Computed values

formula	symmetry	case	theory	result
Ga3AlN3P	R3m	under biaxial strain of -1.5% in the (0001) plane, other dimensions fixed	HSE06	average nearest-neighbor distance 1.976 Å; minimum distance from P to its nearest neighbors 2.184 Å; largest P–ligand distance in the first coordination shell 2.215 Å
Li2SiO3	Cmc2_1	uniaxial strain ∥ [010]: +3.6%, transverse dimensions constant	PBEsol	average nearest-neighbor distance 1.737 Å; minimum distance from O to its nearest neighbors 1.611 Å; largest O–ligand distance in the first coordination shell 1.697 Å
TiAl2	I4_1/amd	under biaxial strain of -2.4% in the (100) plane, other dimensions fixed	r²SCAN	average nearest-neighbor distance 2.677 Å; minimum distance from Ti to its nearest neighbors 2.667 Å; largest Ti–ligand distance in the first coordination shell 2.964 Å
Sc2Ag	I4/mmm	fixed Ti2Ag cell	r²SCAN	average nearest-neighbor distance 2.799 Å; average Sc-site bond length (12 nearest neighbors) 2.920 Å
Al4CO4	Cmc21	+4.5% shear strain between [010] and [100]	HSE06	average nearest-neighbor distance 1.798 Å; minimum distance from Al to its nearest neighbors 1.749 Å; largest Al–ligand distance in the first coordination shell 1.955 Å
CsSrCaO6Br	R3	fixed CsSrCaO6I cell	HSE06	average nearest-neighbor distance 2.016 Å; average Br-site bond length (6 nearest neighbors) 1.800 Å
AuLi8	I4/mmm	on the lattice of AuAg8	r²SCAN	average nearest-neighbor distance 2.742 Å; average Li-site bond length (12 nearest neighbors) 2.923 Å
tetragonal GdNbO4	-	under biaxial strain of +2.4% in the (001) plane, other dimensions fixed	PBEsol	average nearest-neighbor distance 1.966 Å; minimum distance from Nb to its nearest neighbors 1.879 Å; largest Nb–ligand distance in the first coordination shell 1.879 Å
CdTiVO4	Cm	fixed MnTiVO4 cell	r²SCAN	average nearest-neighbor distance 1.972 Å; average Cd-site bond length (3 nearest neighbors) 2.064 Å
TiIrRhAl	I-4m2	fixed TiIrRhGa cell	r²SCAN	average nearest-neighbor distance 2.656 Å; average Al-site bond length (12 nearest neighbors) 2.734 Å
TiWS2Se2	P-3m1	+1% biaxial strain in the (0001) plane, other dimensions held	r²SCAN+D3(BJ)	average nearest-neighbor distance 2.465 Å; minimum distance from Ti to its nearest neighbors 2.409 Å; largest Ti–ligand distance in the first coordination shell 2.556 Å
La2CoGa8	P4/mmm	fixed Lu2CoGa8 cell	r²SCAN	average nearest-neighbor distance 2.688 Å; average La-site bond length (12 nearest neighbors) 2.949 Å